Calculated properties

Compound  Space group  Functional  Result
orthorhombic ZrRh  No. 62  DFT (r2SCAN)  V_zz(Zr) 7.28 ×10²¹ V/m²; EFG asymmetry (Zr) 0.00; Zr quadrupolar coupling magnitude 31.0 MHz; highest Zr NQR frequency 9.29 MHz; V_zz(Rh) -5.51 ×10²¹ V/m²; EFG asymmetry (Rh) 0.60
orthorhombic NaCa3Sb2H  No. 71  r2SCAN+rVV10  ΔE(VB1–VB2) 0.11 eV